Computed values

tetragonal Ti2FeIr2CuGa2 [P-4m2] (under biaxial strain of -0.5% in the (001) plane) was studied in r2SCAN, where its density of states within about 0.2 eV of the Fermi level equals 0.383 states/eV per atom, its spin polarisation near the Fermi level equals 15.84 %, its largest spin moment on one atom equals 1.989 μB, its energy relative to the unstrained cell equals 0.611 meV/atom and its mean in-plane stress, positive in tension equals -1.437 GPa.
Within PBEsol, Ta5Nb4 [I4/mmm] (+3% uniaxial strain along [001], other dimensions held) is found to have a density of states within about 0.2 eV of the Fermi level of 1.420 states/eV per atom, an energy relative to the unstrained cell of 11.83 meV/atom and a uniaxial stress, positive in tension of 7.552 GPa.
fcc Ag (+1.5% (111) biaxial strain, out-of-plane dimension fixed) was studied in PBEsol, where its density of states within about 0.2 eV of the Fermi level equals 0.268 states/eV per atom, its mean Fermi velocity equals 14.07 10⁵ m/s, its energy relative to the unstrained cell equals 5.835 meV/atom and its mean in-plane stress, positive in tension equals 3.662 GPa.
Within MS2, rock-salt HgO is found to have a density of states within about 0.2 eV of the Fermi level of 0.390 states/eV per atom and a mean Fermi velocity of 3.173 10⁵ m/s.
rhombohedral GaSb2Se [R3m] (+5.4% [0001]/[11-20] shear strain) was studied in rev-vdW-DF2, where its density of states within about 0.2 eV of the Fermi level equals 0.401 states/eV per atom, its mean Fermi velocity equals 6.726 10⁵ m/s, its energy relative to the unstrained cell equals 0.676 meV/atom and its shear stress equals 0.420 GPa.
tetragonal Ca3NdPd4 [P4/mmm] was studied in PBEsol+SOC, where its density of states within about 0.2 eV of the Fermi level equals 1.064 states/eV per atom, its largest spin moment on one atom equals 3.022 μB and its largest orbital moment on one atom, in size equals 2.059 μB.
Within HSE06, hexagonal TaNiGa [P-62m] is found to have a density of states within about 0.2 eV of the Fermi level of 0.231 states/eV per atom.
Within LDA, tetragonal Sb2S2Te [I4/mmm] is found to have a density of states within about 0.2 eV of the Fermi level of 0.331 states/eV per atom.
Within LDA, IrAgPtNiAl4 [Pmmm] is found to have a density of states within about 0.2 eV of the Fermi level of 0.312 states/eV per atom.
Within r2SCAN, tetragonal Ir4Rh5Ni [P4/mmm] ([001] axis strained uniaxially by -0.5%) is found to have a density of states within about 0.2 eV of the Fermi level of 1.185 states/eV per atom, an energy relative to the unstrained cell of 0.328 meV/atom and a uniaxial stress, positive in tension of -1.579 GPa.
Within r²SCAN+SOC, tetragonal YPt2Ni [P4/mmm] is found to have a density of states within about 0.2 eV of the Fermi level of 0.612 states/eV per atom, a largest spin moment on one atom of 0.482 μB and a largest orbital moment on one atom, in size of 0.024 μB.
trigonal TiMoReS6 [P3m1] (same cell size and shape as TiMoReSe6) was studied in LAK (remark: doubtful), where its density of states within about 0.2 eV of the Fermi level equals 0.351 states/eV per atom, its spin polarisation near the Fermi level equals 40.76 % and its largest spin moment on one atom equals 0.645 μB.